Relaxed structures from a DFT study of the reaction CH3CH2I* → CH2CH2I* + H* on Ir(111) precovered with 3.1 acac per nm²

They can include metastable forms and reference structures, such as a clean host or a free molecule. Learned potentials proposed many of the starting structures, and made any amorphous part.

A slab (C25H35Ir150O10), relaxed in rev-vdW-DF2 with the first 100 atoms held:
220
Lattice="13.643 0 0 -6.8215 11.8152 0 0 0 30" pbc="T T F"
Ir 1.364 0.788 6
Ir 4.093 0.788 6
Ir 6.821 0.788 6
Ir 9.55 0.788 6
Ir 12.279 0.788 6
Ir 0 3.151 6
Ir 2.729 3.151 6
Ir 5.457 3.151 6
Ir 8.186 3.151 6
Ir 10.914 3.151 6
Ir -1.364 5.514 6
Ir 1.364 5.514 6
Ir 4.093 5.514 6
Ir 6.822 5.514 6
Ir 9.55 5.514 6
Ir -2.729 7.877 6
Ir 0 7.877 6
Ir 2.729 7.877 6
Ir 5.457 7.877 6
Ir 8.186 7.877 6
Ir -4.093 10.24 6
Ir -1.364 10.24 6
Ir 1.364 10.24 6
Ir 4.093 10.24 6
Ir 6.822 10.24 6
Ir 0 0 8.228
Ir 2.729 0 8.228
Ir 5.457 0 8.228
Ir 8.186 0 8.228
Ir 10.914 0 8.228
Ir -1.364 2.363 8.228
Ir 1.364 2.363 8.228
Ir 4.093 2.363 8.228
Ir 6.822 2.363 8.228
Ir 9.55 2.363 8.228
Ir -2.729 4.726 8.228
Ir 0 4.726 8.228
Ir 2.729 4.726 8.228
Ir 5.457 4.726 8.228
Ir 8.186 4.726 8.228
Ir -4.093 7.089 8.228
Ir -1.364 7.089 8.228
Ir 1.364 7.089 8.228
Ir 4.093 7.089 8.228
Ir 6.821 7.089 8.228
Ir -5.457 9.452 8.228
Ir -2.729 9.452 8.228
Ir 0 9.452 8.228
Ir 2.729 9.452 8.228
Ir 5.457 9.452 8.228
Ir 0 1.575 10.456
Ir 2.729 1.575 10.456
Ir 5.457 1.575 10.456
Ir 8.186 1.575 10.456
Ir 10.914 1.575 10.456
Ir -1.364 3.938 10.456
Ir 1.364 3.938 10.456
Ir 4.093 3.938 10.456
Ir 6.822 3.938 10.456
Ir 9.55 3.938 10.456
Ir -2.729 6.301 10.456
Ir 0 6.301 10.456
Ir 2.729 6.301 10.456
Ir 5.457 6.301 10.456
Ir 8.186 6.301 10.456
Ir -4.093 8.665 10.456
Ir -1.364 8.665 10.456
Ir 1.364 8.665 10.456
Ir 4.093 8.665 10.456
Ir 6.821 8.665 10.456
Ir -5.457 11.027 10.456
Ir -2.729 11.027 10.456
Ir 0 11.027 10.456
Ir 2.729 11.027 10.456
Ir 5.457 11.027 10.456
Ir 1.364 0.788 12.684
Ir 4.093 0.788 12.684
Ir 6.821 0.788 12.684
Ir 9.55 0.788 12.684
Ir 12.279 0.788 12.684
Ir 0 3.151 12.684
Ir 2.729 3.151 12.684
Ir 5.457 3.151 12.684
Ir 8.186 3.151 12.684
Ir 10.914 3.151 12.684
Ir -1.364 5.514 12.684
Ir 1.364 5.514 12.684
Ir 4.093 5.514 12.684
Ir 6.822 5.514 12.684
Ir 9.55 5.514 12.684
Ir -2.729 7.877 12.684
Ir 0 7.877 12.684
Ir 2.729 7.877 12.684
Ir 5.457 7.877 12.684
Ir 8.186 7.877 12.684
Ir -4.093 10.24 12.684
Ir -1.364 10.24 12.684
Ir 1.364 10.24 12.684
Ir 4.093 10.24 12.684
Ir 6.822 10.24 12.684
Ir 2.724 0.001 14.91
Ir 5.452 0.023 14.924
Ir 8.2 0.006 14.906
Ir -1.36 2.356 14.931
Ir 1.354 2.361 14.93
Ir 4.091 2.372 14.935
Ir 6.835 2.354 14.916
Ir 9.553 2.355 14.892
Ir -0.005 4.734 14.912
Ir 2.725 4.739 14.921
Ir 5.458 4.721 14.889
Ir 8.19 4.737 14.89
Ir -2.727 4.751 14.882
Ir -4.091 7.097 14.908
Ir -1.37 7.084 14.913
Ir 1.352 7.089 14.914
Ir 4.1 7.074 14.908
Ir 6.828 7.079 14.938
Ir -2.733 9.447 14.889
Ir 5.491 9.442 14.936
Ir -5.451 9.458 14.938
Ir -0.006 9.454 14.875
Ir 2.736 9.455 14.886
Ir 4.096 11.812 14.906
Ir 6.819 11.802 14.952
Ir 9.568 3.931 17.027
Ir 4.089 8.631 17.044
Ir 8.185 1.54 17.105
Ir -0.023 1.599 17.122
Ir 2.735 1.589 17.083
Ir 5.466 1.555 17.116
Ir 10.898 1.602 17.139
Ir 6.83 3.919 17.072
Ir -1.416 3.969 17.064
Ir 1.344 3.95 17.087
Ir 4.04 3.962 17.081
Ir 8.175 6.226 17.071
Ir 2.711 6.341 17.108
Ir 6.828 8.63 17.144
Ir -4.063 8.683 17.13
Ir -1.347 8.679 17.066
Ir 1.351 8.716 17.052
Ir -2.698 10.999 17.083
Ir 0.003 10.998 17.071
Ir 5.446 10.972 17.097
Ir 5.445 6.243 17.218
Ir -0.031 6.309 17.187
Ir -5.437 11.049 17.174
Ir 2.752 10.996 17.189
Ir -2.758 6.32 17.26
O 4.136 4.402 19.049
O 8.651 5.996 19.04
C 6.473 4.089 19.114
O 4.934 10.847 19.06
C 3.644 11.363 19.115
C 10.614 1.093 19.197
O -0.042 1.428 19.245
O 2.922 1.478 19.189
O 8.322 1.748 19.225
O 5.595 1.821 19.202
O 1.216 3.912 19.176
C 5.317 5.117 19.151
C -3.774 6.664 19.157
O 2.555 6.722 19.222
C -4.1 8.183 19.166
O 7.12 8.497 19.244
C 0.218 6.108 19.304
C -5.337 11.379 19.288
C 2.758 0.283 19.584
H 7.365 4.493 19.614
H 11.529 1.34 19.746
C 9.481 1.806 19.736
H -3.315 8.72 19.721
C 0.409 0.425 19.841
C 6.029 2.837 19.785
C 0.463 4.714 19.779
H -0.64 6.522 19.837
C 1.44 6.818 19.784
C 8.216 8.36 19.836
H -5.327 10.439 19.846
H 2.895 9.623 20.097
H -2.602 5.151 20.16
H 4.671 6.934 20.161
C 2.872 10.709 20.247
C 5.333 6.077 20.329
H 1.824 11.045 20.268
H 4.734 0.049 20.372
C -3.035 6.137 20.376
H 6.355 6.437 20.49
C -3.112 11.563 20.62
H -2.244 6.829 20.695
H -3.183 10.473 20.714
H 0.731 8.516 20.847
H -0.846 3.467 20.886
H 9.015 3.522 20.948
C 9.607 2.598 21.009
C -0.079 4.231 21.097
C 1.335 7.614 21.052
C -0.053 0.149 21.242
H 10.654 2.841 21.227
H 4.989 5.542 21.236
H 9.901 6.022 21.218
H 3.354 10.943 21.218
H 6.236 11 21.235
C 5.982 2.794 21.289
C 8.147 8.314 21.342
H 2.326 7.92 21.408
H 3.446 0.198 21.598
H 12.908 0.932 21.596
H 4.947 3.037 21.587
H 6.217 1.784 21.651
H 6.655 3.531 21.743
H 0.726 3.728 21.654
H -0.524 5.03 21.701
H 8.219 7.262 21.664
H 7.19 8.719 21.697
H 9.215 1.99 21.844
H 0.812 7.041 21.833
H -4.653 8.853 21.8
H 0.806 0.061 21.927
